DFT results

| Formula | Space group | Case | Theory | Remark | Result |
|---|---|---|---|---|---|
| oxygen vacancy in amorphous Ga–Zn–O (Ga:Zn = 5:1) | - | model 4 (174 atoms/cell) | r2SCAN + transition-state theory | a learned potential made the glass; not checked against measurements; corrected for the glass's own relaxation | Ea from an Arrhenius fit of the defect diffusivity over 100–400 °C, charge state +2 1.70 eV |
| tetragonal Hf₀.₅Zr₀.₅O₂ (P42/nmc) doped with nitrogen on 3.12% of the anion sites, charge-balanced by oxygen vacancies on 1.56% of the O sites | - | Hf₁₆Zr₁₆O₆₁N₂ SQS supercell, one configuration, matched to the polar phase's (001) plane at -2% biaxial strain, own lowest-energy orientation | HSE06 on r2SCAN+rVV10 geometries | the same calculation in r2SCAN+rVV10 missed its lab check | relative energy with respect to the ferroelectric Pca2_1 film 22.7 meV per formula unit |
| otherwise bare InN(10-10) | - | reaction GaCl2* + H* → GaCl* + HCl(g) (elimination from an adsorbed fragment; the group's Cl leaves with the other site's H) at two bonded surface atoms (In-H and N-GaCl2), 1.61 nm² slab cell | r2SCAN+rVV10 | not checked against measurements; the surface rearranged as it relaxed | reaction energy with products at infinite separation 1.43 eV |
| non-crystalline In–Ga–Zn oxide with [In]:[Ga]:[Zn] = 1:3:2 | - | O atom (bonded to 2 Ga and 1 Zn; 2.80 Å from the defect) at interstitial H (charge +1; as a hydroxyl; nearest metals Ga at 2.3 Å, Zn at 2.4 Å, Zn at 2.4 Å, Ga at 2.7 Å and Zn at 2.7 Å) | DFT-r2SCAN | such values missed their lab check; a learned potential made the glass | C_Q(¹⁷O) 6.35 MHz; EFG asymmetry parameter η 0.64 |
| silicon-rich a-SiN:H ([H] = 13 at.%, cell composition Si₅₂N₅₆H₁₆) | - | reaction Si-N + HCl → Si-Cl + H-N of one molecule with one Si-N bond, one Si–N bond (1.76 Å) chosen for a low-lying TS, with 3 N and 1 Si around the attacked Si and 3 Si around the leaving N, whose other bonds lie at 106° and 117° to it | r2SCAN+rVV10 | the glass is a bond-switching model | calculated Eg(Γ) before the molecule arrives 2.51 eV; calculated Eg(Γ) of the cell in the reactant complex 2.48 eV |
| CaF₂ | Fm-3m | fluorine vacancy defect, net magnetization 0 μB (q = +1), 1 μB (q = 0) | HISS | such barriers missed their lab check, and real ones can be far lower | classical activation energy for electron capture at charge +1, from the CC diagram 0.00 eV; Marcus barrier for electron capture in charge state +1 0.00 eV |
| prereactive complex in the gas-phase abstraction reaction of Cl atoms with Ga(C₂H₅)₃ forming Ga(CH₃CH)(C₂H₅)₂ and HCl | - | multiplicity: doublet | ωB97X-D3(BJ) | - | S_rel (298 K, 1 bar, separated reactants as zero) -104.3 J/(mol K); length of the additional Ga-Cl bond between the two reactants 2.20 Å; Ga–Cl Mayer BO (additional inter-reactant bond) 0.98; Hirshfeld fragment charge (first reactant) 0.29 e; net unpaired spin population on the atoms from the first reactant 0.97 |
| GaInZnO₄ | R3m | phosphorus substituting for gallium, ordered model, q = +2, n_def = 1×10²⁰ cm⁻³, without phonon-carrier scattering | r2SCAN + T-matrix and Boltzmann transport | this method missed its lab check on dopants that give free carriers; the real, disordered material conducts heat much less well | ⟨τph-def⁻¹⟩ at 1.5 THz (mass difference only) 0.16 ns⁻¹ |
| monoclinic HfO₂ | P2₁/c | silicon substituting for hafnium complexed with tungsten substituting for hafnium, C1 geometry, q = +1 | RPBE at r2SCAN's lattice | - | average Si–O bond length over 3 bonds to the defect Si 1.675 Å |
| TaN | P-62m | Y on Ta's site, the lowest of the inequivalent sites | RPBE on r2SCAN geometries | not checked against measurements; may not be converged with the cell's size | Y impurity formation energy, referenced to bulk Y and bulk Ta -0.57 eV |
| reaction HI* → H* + I* on Ru(0001) precovered with 1.3 hfac per nm² | - | 1.59 nm² cell, hfac: hexafluoroacetylacetonate | harmonic transition-state theory on r2SCAN+rVV10//rev-vdW-DF2 | the same calculation in rev-vdW-DF2 missed its lab check on clean surfaces' barriers; the saddle is mainly another motion than the bond's breaking | lg(k_fwd/s⁻¹) at 200 °C 12.3; lg(k_fwd/s⁻¹) at 300 °C 12.4; lg(k_fwd/s⁻¹) at 400 °C 12.5; log10 of the reverse rate constant in s⁻¹ at 300 °C, per site at unit coverages -8.0 |
| the reaction Rh(acac)(cod)* → Rh(acac)* + cod* on Rh(211) precovered with 5.6 CH3 per nm² | - | 1.78 nm² cell, acac: acetylacetonate, cod: 1,5-cyclooctadiene | r2SCAN+rVV10//rev-vdW-DF2 | the same calculation in rev-vdW-DF2 missed its lab check on clean surfaces' barriers; the layer rearranges into a higher form than its reference, and a lower one may exist; a lower path may have been missed; DFT didn't follow the whole path; the slab's lower magnetic state isn't used | intrinsic activation energy of the surface step, from the adsorbed reactant 3.01 eV; transition-state energy referenced to the vapour-phase reactant 1.39 eV |
| InP | - | sodium substituting for indium, charge -1, spin 1/2, about C3v symmetry, nucleus: Na with 4 P at 2.66 to 2.79 Å, part of the defect, 2.79 Å from the atom with the most spin | DFT-HSE06 | - | ²³Na quadrupolar coupling constant CQ 2.83 MHz; EFG asymmetry parameter η 0.00; spin density integrated over the atom's Voronoi cell 0.057 electrons; local p-channel spin population (PAW-sphere projection) 0.007 electrons |
| amorphous InZnO_x (In/Zn = 5/1) | - | In atom (with a share of the trapped electrons; neighbours O at 2.07, 2.15, 2.23 and 2.28 Å; nearest metal In at 2.83 Å; 3.31 Å from the defect) at interstitial H (charge -1; as a hydroxyl; nearest metals In at 2.6 Å, In at 3.0 Å, In at 3.0 Å, In at 3.3 Å and In at 3.3 Å) | r2SCAN ΔSCF | not checked against measurements; a learned potential made the glass; the structure isn't a minimum in HSE06; it may ionize in a larger cell; metals trap two of the electrons, and in HSE06 such forms are almost never as stable as charge +1; includes a lasting rearrangement of the glass; without the cell's charged background, about 0.2 eV higher per unit of positive charge | In 3d core-level shift (CLS) from the mean In binding energy in the pristine film -0.21 eV |
| alpha-cristobalite SiO₂ (101) surface carrying 4.9 × 10¹⁴ single silanols/cm² | - | band of the torsion of OH bonded to Si (the higher in wavenumber of 2 such; one mode per cell) at the reacting site after the step Hf-O-H* + GaMe3 → Hf-O-GaMe2* + CH4 (earlier: HfCl4 binds at O-H and loses Cl as HCl, then H2O replaces the grafted group's Cl with OH, releasing HCl (three times)), lateral cell size 1.6 nm² | DFT-PBEsol | such values missed their lab check in r2SCAN+rVV10; the product may have lower forms | harmonic vibrational frequency 919 1/cm |
| amorphous In-Ga-Zn oxide (In:Ga:Zn = 3:2:1) | - | O atom (bonded to 4 In; 3.00 Å from the defect) at an O vacancy (charge +2; the missing O was bonded to 3 In and 1 Ga; nearest metals In at 2.3 Å, In at 2.4 Å, Ga at 2.4 Å, In at 2.5 Å and Ga at 3.7 Å) | LAK on r2SCAN geometries | such values missed their lab check; a learned potential made the glass | C_Q(¹⁷O) -2.44 MHz |
| reaction Rh(Cp)* → Rh(cyclo[CCHCHCHCH])* + H* on Al/Rh-terminated RhAl(110) precovered with 4.9 AlCl per nm² | - | simulation cell of 1.01 nm² in the surface plane | harmonic transition-state theory on rev-vdW-DF2 | this method missed its lab check on clean surfaces' barriers; an adsorbed state may be short-lived | lg(k_fwd/s⁻¹) at 200 °C -1.3; lg(k_fwd/s⁻¹) at 300 °C 1.2; lg(k_fwd/s⁻¹) at 400 °C 2.9; log10 of the reverse rate constant in s⁻¹ at 300 °C, per site at unit coverages 7.2 |
| BAs | F-43m | Fe substituting for B at the B core of a 30° Shockley partial, Burgers vector 1/6⟨112⟩, line along ⟨110⟩, glide plane (111), core structure: glide set, with its core atoms paired along the line, one defect per 13.5 Å of line | DFT-r2SCAN | this method missed its lab check in Si; an electronic state is unsure | Eb to the dislocation (q = +1, Eb > 0 attractive) 1.17 eV; Eb to the dislocation (q = 0, Eb > 0 attractive) 1.35 eV; Eb to the dislocation (q = -1, Eb > 0 attractive) 0.95 eV |
| surface decomposition of MoO₂(acac)2* to MoO(acac)2* + O* on Mo(110) bearing 11.4 Si adatoms per nm² | - | 1.75 nm² cell, acac: acetylacetonate | r2SCAN+rVV10//rev-vdW-DF2 | the same calculation in rev-vdW-DF2 missed its lab check on clean surfaces' barriers; the surface itself rearranges; only an estimate, as no saddle converged | intrinsic activation energy of the surface step, from the adsorbed reactant 1.24 eV; transition-state energy referenced to the vapour-phase reactant -2.66 eV |
| cubic Y₂O₃ | Ia-3 | zinc substituting for yttrium, Y site with 6 O ligands, mean bond length 2.28 Å, net spin moment 0 μB when the charge is -1 and 1 μB when it is -2 | HISS | it has rearranged away from the named sites; one charge is never the lowest (negative U) | ΔQ (-1/-2) 5.42 amu^½ Å; largest single-atom relaxation between charge states -1 and -2 0.61 Å |
| the aqueous conversion of [Zn(C7H4O3)(H2O)4] (octahedral, singlet, ligand bound by 1 carboxyl O and 1 phenolic O) to [Zn(C7H4O3)(H2O)3] (trigonal bipyramidal, singlet, ligand bound by 1 carboxyl O and 1 phenolic O) | - | balanced by liquid water; ligand, in any protonation state: salicylate | ωB97M-V/SMD//B3LYP-D4 with no outer waters | not checked against measurements | ΔG°(25 °C) -1.1 kJ/mol |
| amorphous Al₂O₃ capped with amorphous ZrO₂ | - | O atom (bonded to 3 Zr at 2.02 to 2.65 Å; 5.3 Å from the defect's centre; 5.2 Å into the amorphous ZrO2 from the other interface) at an O vacancy (charge +2; 1.8 Å into the amorphous ZrO2 from the interface) in a stack | r2SCAN ΔSCF on HSE06 geometries | atoms' shifts narrowly missed their lab check; one small model of the interface; includes a wider rearrangement of the stack | O 1s CLS vs. mean BE inside defect-free a-ZrO₂ 0.20 eV |
| pristine copper (100) substrate | - | O atom (bonded to H and C, and to Cu of the surface; donating an H bond to O) of intact adsorbed hexafluoroacetylacetone (enol), 0.99 nm⁻² coverage | r2SCAN+rVV10 | - | r(O-H) 0.99 Å; r(O-C) 1.44 Å; adsorbate–surface O–Cu bond length 2.08 Å; H···O hydrogen-bond length (as donor) 1.73 Å; Δz above the uppermost heavy atom of the adsorbate-free surface 2.0 Å |
| monoclinic ZrO₂ | P2₁/c | niobium substituting for zirconium complexed with strontium substituting for zirconium, charge -2, spin 1/2, about C1 symmetry, nucleus: O with 3 Zr at 2.07 to 2.34 Å and 1 Nb at 2.29 Å, 2.29 Å from the atom with the most spin | DD-PBE0 on HSE06 geometries | the sign means little, as η is near 1 | ¹⁷O NQCC -1.14 MHz |
| amorphous InGaO_x (In/Ga = 3/1) | - | metal with a share of the trapped electrons at interstitial H (charge -1; with two electrons trapped on metals) | HSE06 on r2SCAN geometries | such values missed their lab check, which had only other elements; a learned potential made the glass; most sites may ionize in a larger cell; some sites aren't minima in HSE06; most sites include a lasting rearrangement of the glass; most sites are probably less stable than at charge +1 | mean absolute ¹¹⁵In NQCC (C_Q) for 48 sites occupied by In 280 MHz; minimum magnitude of the ¹¹⁵In quadrupolar coupling constant C_Q over 48 In sites 64 MHz; largest absolute ¹¹⁵In quadrupole coupling constant C_Q among 48 sites where the atom is In 594 MHz; variability (1 SD) in the magnitude of the ¹¹⁵In QCC (C_Q) across 48 In-occupied sites 105 MHz; 11-site mean of the magnitude of C_Q = eQV_zz/h for In-115 bound to 3 O 365 MHz; 24-site mean of the magnitude of C_Q = eQV_zz/h for In-115 bound to 4 O 276 MHz |
| elementary step MoO₂Br₂(ads) + Si(ads) → MoO₂Br(ads) + SiBr(ads) on Si-terminated Mo₃Si(110) at a precoverage of 17.7 Si nm⁻² | - | simulation cell of 1.35 nm² in the surface plane | harmonic transition-state theory on r2SCAN+rVV10//rev-vdW-DF2 | the same calculation in rev-vdW-DF2 missed its lab check on clean surfaces' barriers; the surface itself rearranges; the layer rearranges into a higher form than its reference, and a lower one may exist; the search may have missed a lower arrangement of the layer; a lower path, on which other bonds change too, may exist | log10 of the reverse rate constant in s⁻¹ at 300 °C, per site at unit coverages 2.2 |
| GaAlAs₂ (space group P-4m2) with 6.25% of the As atoms replaced by Te (1.4×10²¹ cm⁻³) | - | ordered alloy, neutral dopants in a periodic supercell, undoped r2SCAN lattice parameters, without SOC | TASK on r2SCAN geometries | the same calculation in HSE06 missed its lab check; the sampled k-points may miss some valleys | EF − EV 2.577 eV; electron Drude effective mass 0.382 m0; intraband plasma frequency 2.22 eV |
| rutile SnO₂ | - | phosphorus substituting for oxygen, charge state +3, off-site P (interstitial–vacancy-like), free-carrier scattering neglected, defect concentration 1×10²⁰ cm⁻³ | r2SCAN + T-matrix and Boltzmann transport | this method missed its lab check on dopants that give free carriers | ⟨τph-def⁻¹⟩ at 1.5 THz (mass difference only) 0.012 ns⁻¹; ⟨τph-def⁻¹⟩ at 2 THz (mass difference only) 0.037 ns⁻¹; ⟨τph-def⁻¹⟩ at 3 THz (mass difference only) 0.19 ns⁻¹; ⟨τph-def⁻¹⟩ at 4 THz (mass difference only) 1.7 ns⁻¹; ⟨τph-def⁻¹⟩ at 6 THz (mass difference only) 22 ns⁻¹; ⟨τph-def⁻¹⟩ at 8 THz (mass difference only) 9.8 ns⁻¹ |
| clean RuAl(110) surface | - | C atom (bonded to 3 H and C) of intact adsorbed EtNH2, 1.00 nm⁻² coverage | r2SCAN+rVV10 | - | shortest C-H bond distance 1.09 Å; C-H bond length (max) 1.11 Å; d(C–C) 1.51 Å; Δz above the uppermost heavy atom of the adsorbate-free surface 3.1 Å |
| an extra Ga atom in amorphous Ni50Zr50 | - | relaxed from the largest voids, mean over sites | RPBE on r2SCAN geometries | not checked against measurements; a learned potential made the glass | solution energy with respect to elemental bulk Ga -0.61 eV; solution energy at the saddle point of the lowest-barrier hop, relative to bulk Ga 0.11 eV |
| normal Si–N bond at the polar-face nitrided SiO₂/4H-SiC interfaces | - | 0.3 Å into the amorphous SiO2 from interface 1, the Si face, (0001), of 4H-SiC against nitrided SiO2, total charge 0, reaction: Si-N + NH3 → Si-NH2 + H-N | RPBE | one path at one site in one model; not checked against measurements | IS energy referenced to the separated reactants, neutral site and gas-phase NH₃ 1.16 eV; EFS relative to neutral site + NH₃(g) 3.08 eV |
| vacuum-separated Hf₀.₅Zr₀.₅O₂ (011) slab containing 12 cation planes and constructed from the non-centrosymmetric orthorhombic structure (space group Pca2_1) | - | polar c axis, alternating Hf/Zr planes, 1 × (F⁻ added to the positive face, O → F on the negative face) per 37 Å² surface cell | one-shot HSE06 on r2SCAN+rVV10 orbitals and geometries | not checked against measurements; the bare film is only metastable | E(modified film + released H₂O) − E(bare film + consumed HF), per pair of charges added to the faces -4.637 eV; ΔIP vs. bare film (bulk VBM reference, mean of both surfaces) 1.10 eV |